First-principles data

compound; case; method; remark; result
the aqueous oxidation of the Si-H bond of Si(OSiH3)3-H (a cluster model of silicon's native oxide) by HO2⁻; 3 further explicit waters, etchant at 1 mol/L, multistep oxidation; r2SCAN-D4/SMD//B3LYP-D4; this method missed its lab check; "G(reactant complex) − G(separated reactants) at 25 °C 25.1 kJ/mol; ΔG‡(TS1) vs. separated reactants (Si–O formation, 25 °C) 30.2 kJ/mol; Gibbs free energy of the intermediate (adduct) relative to the separated reactants at 25 °C -1.9 kJ/mol; Gibbs energy at 25 °C of the second activated complex (formation of H–O, scission of Si–H and O–O, transfer of hydrogen) taking the separated reactants as zero 13.0 kJ/mol; free energy of the product complex with respect to the isolated reactants at 25 °C -459.8 kJ/mol"
the aqueous cleavage of the P-O bond of [PH(O)2-OCH2CH3]⁻ by OH⁻; 3 further explicit waters, etchant at 1 mol/L, associative path; r2SCAN-D4/SMD//B3LYP-D4; "this method missed its lab check; continuum solvation is poor at so high a charge"; "G(reactant complex) − G(separated reactants) at 25 °C 23.3 kJ/mol; Gibbs free energy of the intermediate (adduct) relative to the separated reactants at 25 °C 113.6 kJ/mol; free energy of the product complex with respect to the isolated reactants at 25 °C -24.6 kJ/mol"
aq. HO2⁻ oxidation of SiH2(OH)-SiF3 (Si-Si bond, Si cluster model); 3 additional explicit water molecules, 1 M etchant, stepwise oxidation; LC-ωPBE-D3(BJ)/SMD//B3LYP-D4; this method missed its lab check; "G(reactant complex) − G(separated reactants) at 25 °C -19.5 kJ/mol; free energy of TS1 with respect to the isolated reactants at 25 °C (Si–O formation with 3 H transfers) -8.5 kJ/mol; relative Gibbs energy of the intermediate (bond unbroken, 25 °C, separated reactants = 0) -58.4 kJ/mol; free energy of the second transition state (formation of the Si-O bond, cleavage of the Si-Si and O-O bonds and 3 hydrogen transfers) with respect to the isolated reactants at 25 °C -3.2 kJ/mol; free energy of the product complex with respect to the isolated reactants at 25 °C -636.8 kJ/mol"
the aqueous cleavage of the Si-N bond of Si(OH)3-NHCH3 (a cluster model of SiCN) by F⁻; 3 further explicit waters, etchant at 1 mol/L, associative path; DLPNO-CCSD(T)/CBS//B3LYP-D4 plus ωB97M-V/SMD solvation; this method missed its lab check; "G(reactant complex) − G(separated reactants) at 25 °C 29.5 kJ/mol; ΔG‡(TS1) vs. separated reactants (Si–F formation, 25 °C) 43.5 kJ/mol; relative free energy ΔG of the adduct IM1 at 25 °C (separated reactants taken as zero) 37.2 kJ/mol; ΔG(separated reactants → TS2) at 25 °C (H transfer) 41.8 kJ/mol; ΔG of the second intermediate vs. separated reactants (adduct, 25 °C) 21.1 kJ/mol; Gibbs free energy of TS3 (H transfer) relative to the separated reactants at 25 °C 26.6 kJ/mol"
aqueous cleavage of the Si-O bond of Si(OSi(OH)3)2F-OSi(OH)3 (a cluster model of SiO2) by HF; 1 M etchant, 3 more waters treated explicitly, associative channel; LC-ωPBE-D3(BJ)/SMD//B3LYP-D4; this method missed its lab check; "G(reactant complex) − G(separated reactants) at 25 °C 11.8 kJ/mol; Gibbs free energy difference ΔG at 25 °C of transition state 1 (Si-F formation accompanied by H transfer) with respect to the sum of the isolated reactants 55.3 kJ/mol; relative free energy ΔG of the adduct IM1 at 25 °C (separated reactants taken as zero) 36.1 kJ/mol; ΔG(separated reactants → TS2) at 25 °C (H transfer) 46.1 kJ/mol; ΔG of the second intermediate vs. separated reactants (adduct, 25 °C) 44.8 kJ/mol; free energy at 25 °C of the third activated complex (cleavage of the Si-O bond) with the separated reactants taken as zero 47.7 kJ/mol"
aqueous oxidation of the Si-Si bond of Si(GeH3)(SiH3)(OH)-SiH3 (a cluster model of SiGe) by peracetic acid; 3 additional explicit water molecules, 1 M etchant, stepwise oxidation; PBE0-D3(BJ)/SMD//B3LYP-D4; this method missed its lab check; "G(reactant complex) − G(separated reactants) at 25 °C 19.1 kJ/mol; free energy of TS1 with respect to the isolated reactants at 25 °C (Si–O formation with 2 H transfers) 76.3 kJ/mol; relative free energy ΔG of the adduct IM1 at 25 °C (separated reactants taken as zero) 71.0 kJ/mol; ΔG(separated reactants → TS2) at 25 °C (H transfer) 74.8 kJ/mol; ΔG of the second intermediate vs. separated reactants (adduct, 25 °C) 74.9 kJ/mol; Gibbs energy of the third transition state relative to the separated reactants (Si-O forms, Si-Si breaks, O-O breaks and 3 H transfers, 25 °C) 82.7 kJ/mol"
wet-etch step in which aqueous HF2⁻ breaks the Si-O bond of the SiO2 cluster model SiF3-OSi(OH)3; 1 M etchant, 3 more waters treated explicitly, associative channel; ωB97M-V/SMD//B3LYP-D4; this method missed its lab check; "G(reactant complex) − G(separated reactants) at 25 °C 2.2 kJ/mol; Gibbs free energy difference ΔG at 25 °C of transition state 1 (Si-F formation accompanied by H transfer) with respect to the sum of the isolated reactants 6.7 kJ/mol; relative free energy ΔG of the adduct IM1 at 25 °C (separated reactants taken as zero) -34.8 kJ/mol; G_rel of the second TS (H transfer and Si–F bond formation, 25 °C, zero at the isolated reactants) -11.2 kJ/mol; ΔG of the second intermediate vs. separated reactants (adduct, 25 °C) -33.0 kJ/mol; G(INT3, adduct) − G(separated reactants) at 25 °C -49.5 kJ/mol"
H3PO4-induced Ga–O cleavage of Ga(OH)2(H2O)–OZn(OH)(H2O)2 in the aqueous phase (cluster representing an oxide of In, Ga, Zn or Sn, such as IGZO or ITO); extra explicit waters: 3, etchant: 1 M, path: new group binds to the metal first; ωB97M-V/C-PCM//B3LYP-D4; "this method missed its lab check; includes the metal's uptake of water; the metal may hold too few waters; forms with a further bridge, which can be much lower, were left out"; "G(reactant complex) − G(separated reactants) at 25 °C -42.1 kJ/mol; ΔG‡(TS1) vs. separated reactants (Ga–O formation, 25 °C) -5.3 kJ/mol; intermediate free energy referenced to the free reactants (bond not yet broken, entering group other than water bonded to the metal, 25 °C) -46.0 kJ/mol; Gibbs energy of the Ga–O cleavage transition state (TS2) at 25 °C measured from the reactants at infinite separation -7.6 kJ/mol; free energy of the product complex with respect to the isolated reactants at 25 °C -39.5 kJ/mol"
the aqueous cleavage of the Y-O bond of Y(OH)F(H2O)-OY(OH)2(H2O) (a cluster model of Y2O3) by H2O2 (keeping its O-O bond); 3 further explicit waters, etchant at 1 mol/L, a path on which the metal first binds the new group; LC-ωPBE-D3(BJ)/SMD//B3LYP-D4; "this method missed its lab check; includes the metal's uptake of water; the metal may hold too few waters; forms with a further bridge, which can be much lower, were left out"; "G(reactant complex) − G(separated reactants) at 25 °C -52.2 kJ/mol; Gibbs free energy difference ΔG at 25 °C of transition state 1 (Y-O formation accompanied by H transfer) with respect to the sum of the isolated reactants -35.8 kJ/mol; intermediate free energy referenced to the free reactants (bond not yet broken, entering group other than water bonded to the metal, 25 °C) -76.7 kJ/mol; Gibbs energy of the Y–O cleavage transition state (TS2) at 25 °C measured from the reactants at infinite separation -40.5 kJ/mol; free energy of the product complex with respect to the isolated reactants at 25 °C -45.5 kJ/mol"
wet-etch step in which aqueous H2PO4⁻ breaks the Mo-O bond of the MoO3 cluster model MoO2(OH)-OMoO2OH; extra explicit waters: 3, etchant: 1 M, path: new group binds to the metal first; ωB97M-V/SMD//B3LYP-D4; "this method missed its lab check; includes the metal's uptake of water; the metal may hold too few waters; forms with a further bridge, which can be much lower, were left out"; "G(reactant complex) − G(separated reactants) at 25 °C -26.0 kJ/mol; Gibbs free energy difference ΔG at 25 °C of transition state 1 (Mo-O formation accompanied by H transfer) with respect to the sum of the isolated reactants -25.4 kJ/mol; intermediate free energy referenced to the free reactants (bond not yet broken, entering group other than water bonded to the metal, 25 °C) -38.4 kJ/mol; free energy of the product complex with respect to the isolated reactants at 25 °C -19.4 kJ/mol"
aqueous cleavage of the Si-O bond of Si((CH2)3NH2)(OH)2-OSiH3 (a cluster model of a low-k film or a silane's monolayer) by HF; 1 M etchant, 3 more waters treated explicitly, associative channel; r2SCAN-D4/SMD//B3LYP-D4; this method missed its lab check; "G(reactant complex) − G(separated reactants) at 25 °C -27.8 kJ/mol; ΔG‡(TS1) vs. separated reactants (Si–F formation, 25 °C) 19.0 kJ/mol; Gibbs free energy of the intermediate (adduct) relative to the separated reactants at 25 °C 10.8 kJ/mol; Gibbs energy of the Si–O cleavage transition state (TS2) at 25 °C measured from the reactants at infinite separation 26.7 kJ/mol; free energy of the product complex with respect to the isolated reactants at 25 °C -11.1 kJ/mol"
aqueous-phase HF attack on a GeH2(GeH3)–H cluster representing germanium with cleavage of the Ge–H bond; direct mechanism with no adduct intermediate, 3 additional explicit waters, etchant concentration 1 mol/L; PBE0-D3(BJ)/SMD//B3LYP-D4; this method missed its lab check; "G(reactant complex) − G(separated reactants) at 25 °C 28.1 kJ/mol; Gibbs free energy of activation for Ge–F bond formation, Ge–H bond cleavage and 4 H transfers at 25 °C relative to the separated reactants 140.4 kJ/mol; free energy of the product complex with respect to the isolated reactants at 25 °C 26.4 kJ/mol"
the aqueous cleavage of the Sn-O bond of Sn(OH)3-OIn(OH)2(H2O) (a cluster model of an oxide of In, Ga, Zn or Sn, such as IGZO or ITO) by H2O2 (keeping its O-O bond); 3 further explicit waters, etchant at 1 mol/L, a path on which the metal first binds the new group; ωB97M-V/SMD//B3LYP-D4; "this method missed its lab check; includes the metal's uptake of water; the metal may hold too few waters; forms with a further bridge, which can be much lower, were left out"; "G(reactant complex) − G(separated reactants) at 25 °C -70.7 kJ/mol; ΔG‡(TS1) vs. separated reactants (Sn–O formation, 25 °C) -62.0 kJ/mol; free energy of intermediate 1 (bond not yet cleaved, new ligand other than water bound to the metal) at 25 °C with respect to the separated reactants -85.8 kJ/mol; ΔG(separated reactants → Int2) at 25 °C, with the bond still intact and a new ligand other than water on the metal -89.2 kJ/mol; free energy at 25 °C of the third activated complex (cleavage of the Sn-O bond) with the separated reactants taken as zero -46.5 kJ/mol; free energy of the product complex with respect to the isolated reactants at 25 °C -47.2 kJ/mol"
aqueous-phase scission of the silicon–oxygen bond in Si(OSiH3)F2-OSiH3 (a molecular model for SiO2) by HF; 1 M etchant, 2 more waters treated explicitly, associative channel; DLPNO-CCSD(T)/CBS//B3LYP-D4 plus ωB97M-V/SMD solvation; this method missed its lab check; "G(reactant complex) − G(separated reactants) at 25 °C 30.4 kJ/mol; Gibbs free energy difference ΔG at 25 °C of transition state 1 (Si-F formation accompanied by H transfer) with respect to the sum of the isolated reactants 54.8 kJ/mol; relative free energy ΔG of the adduct IM1 at 25 °C (separated reactants taken as zero) 48.6 kJ/mol; ΔG of the second intermediate vs. separated reactants (adduct, 25 °C) 41.4 kJ/mol; free energy of the product complex with respect to the isolated reactants at 25 °C 54.9 kJ/mol"
aqueous cleavage of the B-O bond of B(OH)2-OSi(OH)3 (a cluster model of borosilicate glass) by HF with HCl; 3 additional explicit water molecules, 1 M preassociated etchant, associative pathway; ωB97M-V/SMD//B3LYP-D4; this method missed its lab check; "G(reactant complex) − G(separated reactants) at 25 °C 23.8 kJ/mol; Gibbs free energy difference ΔG at 25 °C of transition state 1 (B-F formation accompanied by H transfer) with respect to the sum of the isolated reactants 35.6 kJ/mol; relative free energy ΔG of the adduct IM1 at 25 °C (separated reactants taken as zero) 24.2 kJ/mol; ΔG of the second intermediate vs. separated reactants (adduct, 25 °C) 22.4 kJ/mol; free energy at 25 °C of the third activated complex (cleavage of the B-O bond) with the separated reactants taken as zero 26.9 kJ/mol; free energy of the product complex with respect to the isolated reactants at 25 °C 10.5 kJ/mol"
the aqueous cleavage of the Si-Ge bond of SiH2(GeH3)-GeH3 (a cluster model of SiGe) by H3PO4; 3 further explicit waters, etchant at 1 mol/L, direct path with no adduct; LC-ωPBE-D3(BJ)/SMD//B3LYP-D4; this method missed its lab check; "G(reactant complex) − G(separated reactants) at 25 °C 29.5 kJ/mol; relative Gibbs free energy of TS1 (Si-O bond making, Si-Ge bond breaking, 25 °C, separated reactants = 0) 130.1 kJ/mol; Gibbs energy with respect to the infinitely separated reactants of the intermediate with the bond cleaved and a new group attached to the centre at 25 °C 122.7 kJ/mol; free energy of the product complex with respect to the isolated reactants at 25 °C -30.1 kJ/mol"